Calculated properties

* As2FeAlSe6 [R3m]: DFT (LDA) net magnetic moment 0.3 μB/atom